Compound, Symmetry, Method, Cr-projected spin moment magnitude from a calculation with spin-orbit coupling [μB]
TaCrIr2, P4/mmm, r2SCAN meta-GGA, 2.84